According to r2SCAN+DMFT at 600 K, paramagnetic, with an assumed rate for phonons, KBa2CrMo2O9 (space group P-3m1) (double counting: following, bands: r2scan, kelvin: 600) (remark: with mostly assumed scattering) has a paramagnetic ρ_DMFT(600 K) of 242 uOhm cm and a Seebeck coefficient S of the paramagnetic phase at T = 600 K from DMFT of -43 μV K⁻¹. According to r2SCAN+DMFT at 600 K with U = 9 eV and a fixed double counting, paramagnetic, with an assumed rate for phonons, ScMnPd2Sb2 (space group P-4m2) (u: 9.0, double counting: fixed, bands: r2scan, kelvin: 600) has a paramagnetic ρ_DMFT(600 K) of 165 uOhm cm and a Seebeck coefficient S of the paramagnetic phase at T = 600 K from DMFT of 17 μV K⁻¹. At the r2SCAN+DMFT at 600 K with a fixed double counting, paramagnetic, with an assumed rate for phonons level, Ca2CuN2 (space group I4/mmm) (double counting: fixed, bands: r2scan, kelvin: 600) (remark: with mostly assumed scattering) shows a paramagnetic ρ_DMFT(600 K) of 108 uOhm cm and a Seebeck coefficient S of the paramagnetic phase at T = 600 K from DMFT of -9 μV K⁻¹. According to r2SCAN+DMFT at 600 K with a fixed double counting, paramagnetic, with an assumed rate for phonons, TiMnGe (space group P-62m) (double counting: fixed, bands: r2scan, kelvin: 600) (remark: with mostly assumed scattering) has a paramagnetic ρ_DMFT(600 K) of 192 uOhm cm and a Seebeck coefficient S of the paramagnetic phase at T = 600 K from DMFT of -16 μV K⁻¹. According to r2SCAN+DMFT at 600 K with J = 1.1 eV and a fixed double counting, paramagnetic, with an assumed rate for phonons, SrMn2GaAs3 (space group R3m) (j: 1.1, double counting: fixed, bands: r2scan, kelvin: 600) (remark: with mostly assumed scattering) has a paramagnetic ρ_DMFT(600 K) of 693 uOhm cm. According to r2SCAN+DMFT at 600 K with J = 0.9 eV, paramagnetic, with an assumed rate for phonons, VO (space group R-3) (j: 0.9, double counting: following, bands: r2scan, kelvin: 600) has a paramagnetic ρ_DMFT(600 K) of 735 uOhm cm and a Seebeck coefficient S of the paramagnetic phase at T = 600 K from DMFT of 37 μV K⁻¹. At the r2SCAN+DMFT at 600 K with a fixed double counting, paramagnetic, with an assumed rate for phonons level, CuNi2O4 (space group Fd-3m) (double counting: fixed, bands: r2scan, kelvin: 600) shows a paramagnetic ρ_DMFT(600 K) of 169 uOhm cm. At the r2SCAN+DMFT at 600 K with a fixed double counting, paramagnetic, with an assumed rate for phonons level, 6H-BaRuO3 (space group P6_3/mmc) (double counting: fixed, bands: r2scan, kelvin: 600) shows a paramagnetic ρ_DMFT(600 K) of 224 uOhm cm. According to r2SCAN+DMFT at 600 K with J = 1.1 eV and a fixed double counting, paramagnetic, with an assumed rate for phonons, Mn10FeGe9N20 (space group I-4) (j: 1.1, double counting: fixed, bands: r2scan, kelvin: 600) has a paramagnetic ρ_DMFT(600 K) of 2658 uOhm cm and a Seebeck coefficient S of the paramagnetic phase at T = 600 K from DMFT of 55 μV K⁻¹. At the r2SCAN+DMFT at 600 K with J = 1.4 eV and a fixed double counting, paramagnetic, with an assumed rate for phonons level, FeAl (space group P4/mmm) (j: 1.4, double counting: fixed, bands: r2scan, kelvin: 600) shows a paramagnetic ρ_DMFT(600 K) of 109 uOhm cm. According to r2SCAN+DMFT at 600 K with a fixed double counting, paramagnetic, with an assumed rate for phonons, SrLaRhRuO6 (space group Pm) (double counting: fixed, bands: r2scan, kelvin: 600) has a paramagnetic ρ_DMFT(600 K) of 1708 uOhm cm and a Seebeck coefficient S of the paramagnetic phase at T = 600 K from DMFT of 17 μV K⁻¹. According to r2SCAN+DMFT at 600 K with J = 0.65 eV and a fixed double counting, paramagnetic, with an assumed rate for phonons, FeZn3 (space group Pm-3m) (j: 0.65, double counting: fixed, bands: r2scan, kelvin: 600) (remark: with mostly assumed scattering) has a paramagnetic ρ_DMFT(600 K) of 79 uOhm cm. According to r2SCAN+DMFT at 600 K, paramagnetic, with an assumed rate for phonons, layered perovskite Sr2VO4 (double counting: following, bands: r2scan, kelvin: 600) (remark: with mostly assumed scattering) has a paramagnetic ρ_DMFT(600 K) of 245 uOhm cm. According to r2SCAN+DMFT at 600 K with J = 0.4 eV and a fixed double counting, paramagnetic, with an assumed rate for phonons, MnZn3 (space group P6_3/mmc) (j: 0.4, double counting: fixed, bands: r2scan, kelvin: 600) has a paramagnetic ρ_DMFT(600 K) of 183 uOhm cm. According to PBEsol+DMFT at 600 K with a fixed double counting, paramagnetic, with an assumed rate for phonons, Mn2Co4AlSn (space group R-3m) (double counting: fixed, bands: pbesol, kelvin: 600) has a paramagnetic ρ_DMFT(600 K) of 200 uOhm cm and a Seebeck coefficient S of the paramagnetic phase at T = 600 K from DMFT of -7 μV K⁻¹. At the r2SCAN+DMFT at 600 K with J = 1.2 eV and a fixed double counting, paramagnetic, with an assumed rate for phonons level, Heusler Co2TaSn (j: 1.2, double counting: fixed, bands: r2scan, kelvin: 600) shows a paramagnetic ρ_DMFT(600 K) of 132 uOhm cm.